Computed values

When a surface Zr atom (bonded to 7 O and H; 1.2 Å below the adsorbate-free surface's top heavy atom) beside intact adsorbed SiH2(NHtBu)2 on hydroxylated (-111) surface of monoclinic ZrO2 with 4.5 bridging OH groups per nm² (coverage 0.75 per nm²) is calculated with r2SCAN ΔSCF on r2SCAN+rVV10 geometries (remark: its lab check passed, but had no case like this; a bond of the surface opens; less sure for a transition metal in a compound), the Zr 3d5/2 relative binding energy (substrate line set to zero) is 0.34 eV, the initial-state Zr 3d5/2 chemical shift referenced to the substrate signal is 0.34 eV and the final-state component of the Zr 3d5/2 CLS (referenced to the substrate line) is 0.00 eV.